Calculated properties

Formula & Symmetry & Theory & Magnetic moment per atom [Bohr magnetons per atom] \\
\hline
Ca$_7$MgZn$_8$O$_{16}$ & P1 & r²SCANh & 0.00 \\